DFT results

Ti2TaNbC4 (P4mm) by r²SCAN => average DOS within approximately ±0.2 eV of the Fermi level 0.247 states/eV per atom
Mg3ZnAl (C2/m, monoclinic), (001) facet, film 8.3 angstroms in thickness by rev-vdW-DF2 => average DOS within approximately ±0.2 eV of the Fermi level 0.409 states/eV per atom
Pt2AuZn6 (C2/m, monoclinic), (010) facet, film 5.7 angstroms in thickness by r²SCAN (remark: doubtful) => average DOS within approximately ±0.2 eV of the Fermi level 0.370 states/eV per atom
Ru2CoAl3 (P-3m1, trigonal), (11-20) facet, film 10.4 angstroms in thickness by SOGGA => average DOS within approximately ±0.2 eV of the Fermi level 0.825 states/eV per atom, degree of spin polarisation around EF -34.39 %, maximum local spin moment 1.018 μB
Pt4Cu5Ge (P-1, triclinic), (001) facet, film 11.5 angstroms in thickness by r²SCAN (remark: doubtful: the average over energy may be far from the value at the Fermi level itself, and can even change the other way) => average DOS within approximately ±0.2 eV of the Fermi level 0.318 states/eV per atom
Zr2AgIn (P4/mmm, tetragonal), (110) facet, film 8.8 angstroms in thickness by vdW-DF-C09 (remark: doubtful) => average DOS within approximately ±0.2 eV of the Fermi level 1.184 states/eV per atom
TiAlNb2C4 (C2/m, monoclinic), (010) facet, film 7.7 angstroms in thickness by HSE => average DOS within approximately ±0.2 eV of the Fermi level 0.226 states/eV per atom
IrNi3CuAl5 (P4mm, tetragonal), (110) facet, film 4.1 angstroms in thickness by DFT-LDA => average DOS within approximately ±0.2 eV of the Fermi level 0.557 states/eV per atom
TiTaB3 (Cmcm, orthorhombic), (001) facet, film 10.7 angstroms in thickness by SCAN+rVV10 => average DOS within approximately ±0.2 eV of the Fermi level 0.287 states/eV per atom
ZrRuAl (P-62m, hexagonal), (10-10) facet, film 8.4 angstroms in thickness by MS-B86bl (remark: doubtful) => average DOS within approximately ±0.2 eV of the Fermi level 0.453 states/eV per atom
BaAuGa2 (R-3m, rhombohedral), (11-20) facet, film 4.4 angstroms in thickness by GGA-PBEsol => average DOS within approximately ±0.2 eV of the Fermi level 1.081 states/eV per atom
Mg6AuZn (I4/mmm, tetragonal), (100) facet, film 4.6 angstroms in thickness by r²SCAN => average DOS within approximately ±0.2 eV of the Fermi level 0.378 states/eV per atom
PtCu4Ga (P-3m1, trigonal), (11-20) facet, film 4.1 angstroms in thickness by optB88-vdW (remark: doubtful: the k-mesh, or the interpolation on it, may be too coarse) => average DOS within approximately ±0.2 eV of the Fermi level 0.477 states/eV per atom
TiMo3 (P21/m, monoclinic) by HSE => average DOS within approximately ±0.2 eV of the Fermi level 0.471 states/eV per atom
Tm (Fm-3m) by LDA+U => average DOS within approximately ±0.2 eV of the Fermi level 7.542 states/eV per atom, avg. Fermi velocity vF 0.570 10⁵ m/s, degree of spin polarisation around EF -85.44 %, maximum local spin moment 1.222 μB [observed: Tm (phase not stated): ordered moment 7 μB (for Tm, low temperature, antiphase domain structure)]
L21-TiNi2Al by r2SCAN+rVV10 => average DOS within approximately ±0.2 eV of the Fermi level 0.819 states/eV per atom, avg. Fermi velocity vF 3.226 10⁵ m/s
AuAsTe (Pnma, orthorhombic), (001) facet, film 8.6 angstroms in thickness by mBEEF => average DOS within approximately ±0.2 eV of the Fermi level 0.595 states/eV per atom
PdAu6In2 (C2/m, monoclinic), (100) facet, film 8.9 angstroms in thickness by r2SCAN+SOC (remark: doubtful) => average DOS within approximately ±0.2 eV of the Fermi level 0.280 states/eV per atom
Mg2ScZn (I4/mmm), (100) surface, 6.8 Å film by DFT-LDA => average DOS within approximately ±0.2 eV of the Fermi level 0.883 states/eV per atom
Y3NiGa3Si2 (P-62m, hexagonal), (10-10) facet, film 17.6 angstroms in thickness by r²SCAN => average DOS within approximately ±0.2 eV of the Fermi level 0.413 states/eV per atom
PdAuSn (I4mm, tetragonal), (110) facet, film 10.0 angstroms in thickness by r2SCAN+SOC => average DOS within approximately ±0.2 eV of the Fermi level 0.274 states/eV per atom
MnNi5 (Cmmm, orthorhombic) by DFT-LDA => average DOS within approximately ±0.2 eV of the Fermi level 1.340 states/eV per atom, degree of spin polarisation around EF -12.31 %, maximum local spin moment 2.808 μB
Mg2Rh6C (Fm-3m, cubic) by r2SCAN+D3(BJ) => average DOS within approximately ±0.2 eV of the Fermi level 0.668 states/eV per atom
NbW2Mo3 (Cmmm, orthorhombic), (010) facet, film 9.5 angstroms in thickness by r²SCAN => average DOS within approximately ±0.2 eV of the Fermi level 1.396 states/eV per atom
Sc2InSe (P63/mmc, hexagonal) by r2SCAN+SOC => average DOS within approximately ±0.2 eV of the Fermi level 0.575 states/eV per atom
TaW2S3Se3 (Cm) by DFT-LDA => average DOS within approximately ±0.2 eV of the Fermi level 0.331 states/eV per atom
MnCo2Ga3 (P4/mmm, tetragonal), (110) facet, film 3.9 angstroms in thickness by GGA-PBEsol => average DOS within approximately ±0.2 eV of the Fermi level 1.244 states/eV per atom, degree of spin polarisation around EF -62.23 %, maximum local spin moment 3.505 μB
Ti6MoCo5 (Cmmm, orthorhombic), (010) facet, film 12.5 angstroms in thickness by GGA-PBEsol => average DOS within approximately ±0.2 eV of the Fermi level 0.788 states/eV per atom
MgMo4Ir5 (P4/mmm) by GGA-PBEsol => average DOS within approximately ±0.2 eV of the Fermi level 0.542 states/eV per atom
Zr8Cu (I4/mmm, tetragonal), (100) facet, film 9.5 angstroms in thickness by GGA-PBEsol => average DOS within approximately ±0.2 eV of the Fermi level 1.282 states/eV per atom
WAlO4 (P21/c), (001) surface, 10.0 Å film by r²SCAN => average DOS within approximately ±0.2 eV of the Fermi level 0.412 states/eV per atom
Co3Pt3Ni2 (Immm, orthorhombic), (100) facet, film 9.1 angstroms in thickness by HSE => average DOS within approximately ±0.2 eV of the Fermi level 0.271 states/eV per atom, degree of spin polarisation around EF -12.95 %, maximum local spin moment 2.438 μB